Simulation summary

Te2BiAsCl2 in Cm by HSE06+D3 => calculated bandgap 1.5 eV
Sb4STe5, atomically thin sheet by DFT-LDA => calculated largest energy gap near the Fermi level 0.526 eV, calculated HOMO-LUMO gap 0.526 eV
Ba2NF in R-3m, (10-10) surface, 3.4 Å film by HSE06 hybrid DFT => calculated bandgap 0.3 eV
In5AsSb4 in Imm2 by PET-OMat-S+D3(BJ) (machine-learned potential) => V/N 34 Å³/atom
(001) CaLaSi2 surface in Cmcm, 13.1 Å thick by HSE06 hybrid DFT (remark: doubtful: it includes the strain energy of another functional's geometry) => specific surface energy 1.0 J/m²
CrPt6In in P4/mmm, neutral C interstitial, 32-atom cell by WC => N(E) within ~0.4 eV of EF 0.850 states/eV per atom, spin polarization near EF 43.59 %, highest spin magnetic moment among all atomic sites 2.766 Bohr magnetons
GeSi3C3Sn in P3m1 by SCAN+rVV10 => enthalpy of formation 0.4 eV/atom
NaLiMnI4 in I-4 by HSE06 hybrid DFT => calculated bandgap 4.5 eV
HgB2SnO6 in R-3, neutral B antisite on the Hg site (B_Hg), 40-atom supercell, elemental reference states by r2SCAN meta-GGA => defect formation energy 0.1 eV
CsCrSe2 in R-3m by EV93 => magnetic moment 0.8 μB per atom
ZrB2 (zirconium diboride), thin (10-11)-oriented layer, thickness ~13 Å, Ta replacing the outermost Zr atoms by DFT (PBEsol) => average nearest-neighbour interatomic distance 2.010 Å, thickness excluding van der Waals radii 11.26 Å, dNN between a substituted site and the rest of the film 2.340 Å
Na2ZnCl2Br2 in Cmmm by HSE06 hybrid DFT => calculated bandgap 4.6 eV